* bare Co(0001) versus amorphous SiO2 with 4.1 OH per nm², initial uptake of MoO2Br2 with no inhibitor, precursor at 10 Pa: transition-state theory on rev-vdW-DF2//r²SCAN+rVV10 (no better than guessing on published processes) (remark: this method missed its lab check on sticking probabilities; first steps on ideal surfaces, not a film's selectivity; one patch of a glass that a learned potential made; the limits are for a further step that takes 1 s or no time; the slab has a lower form; this approach missed its lab check on selectivity; uptake on Co(0001) may be too high) lower limit of log10 of the uptake rate on Co(0001) over that on SiO2 (250 °C) 3.4, lower limit of log10 of the uptake rate on Co(0001) over that on SiO2 (400 °C) 3.8, lower limit of log10 of the uptake rate on Co(0001) over that on SiO2 (550 °C) 3.2, upper limit of log10 of the uptake rate on Co(0001) over that on SiO2 (250 °C) 6.5, upper limit of log10 of the uptake rate on Co(0001) over that on SiO2 (400 °C) 6.2, upper limit of log10 of the uptake rate on Co(0001) over that on SiO2 (550 °C) 5.2